Computed values

Compound & Symmetry & Case & Theory & Remark & Highest-frequency Γ mode without LO–TO splitting [1/cm] \\
\hline
rhombohedral TlAlSSe & R3m, rhombohedral & - & SevenNet-l3i5 (machine-learned potential) & without LO-TO splitting & 321 \\
tetragonal In$_5$AlP$_6$ & P$\bar{4}$m2, tetragonal & at 6 gigapascals & PBEsol & without LO-TO splitting & 448 \\